DFT results

The (100) surface of Sc4Ru2ZnGa [P4/mmm] was studied in r2SCAN, where its r2SCAN E_ads(CH₄, molecular) equals -0.14 eV.
Within r2SCAN, the (1 1 2) surface plane of strontium germanide (Sr₅Ge₃) [I4/mcm] is found to have a r2SCAN E_ads(CH₄, molecular) of -0.15 eV.
Within r2SCAN, an Al₁₂Ir₂Ni₉CoLa₁₂(1 0 1̄) slab [Pm] is found to have a r2SCAN E_ads(CH₄, molecular) of -0.15 eV.
Within r2SCAN, the (1 1 1) surface plane of nickel boride (Ni₁₇B₈) [Fm3̄m] is found to have a r2SCAN E_ads(CH₄, molecular) of -0.45 eV.
Within r2SCAN, the (100) surface of MgIrGa [Pnma] is found to have a r2SCAN E_ads(CH₄, molecular) of -0.10 eV.
Within r2SCAN, the (100) surface of Mo3IrZn [Cmmm] is found to have a r2SCAN E_ads(CH₄, molecular) of -0.12 eV.
The (1 0 0) surface plane of ZrNi₈InGa₆ intermetallic [P4/mmm] was studied in r2SCAN, where its r2SCAN E_ads(CH₄, molecular) equals -0.33 eV.
an Ir₃Sb₂Te₆(101̄1) slab [R3̄] was studied in r2SCAN, where its r2SCAN E_ads(CH₄, molecular) equals -0.06 eV.
The (201) surface of Ti2Pd2In [P4/mbm] was studied in r2SCAN, where its r2SCAN E_ads(CH₄, molecular) equals -0.22 eV.
Within r2SCAN, the (101) surface of HfNiGe [Pnma] is found to have a r2SCAN E_ads(CH₄, molecular) of -0.27 eV.
The (1 1 0) surface plane of rutile (titanium dioxide) was studied in r2SCAN, where its r2SCAN E_ads(CH₄, molecular) equals -0.19 eV.
The (1 1 0) surface plane of Sc₂RuGa intermetallic [Fm3̄m] was studied in r2SCAN, where its r2SCAN E_ads(CH₄, molecular) equals -0.15 eV.
an AlNb₃Zr₂GeSi₂(1 1 0) slab [P4₁] was studied in r2SCAN, where its r2SCAN E_ads(CH₄, molecular) equals -0.31 eV.
a Ti₂ScZn₆O₄N₅(0 1 0) slab [Cmc2₁] was studied in r2SCAN, where its r2SCAN E_ads(CH₄, molecular) equals -0.39 eV.
The (1 0 0) surface plane of Rh₃Bi₄ intermetallic [C2/m] was studied in r2SCAN, where its r2SCAN E_ads(CH₄, molecular) equals -0.23 eV.
Within r2SCAN, the (112̄2) surface plane of YNi₂ intermetallic [P6/mmm] is found to have a r2SCAN E_ads(CH₄, molecular) of -0.23 eV.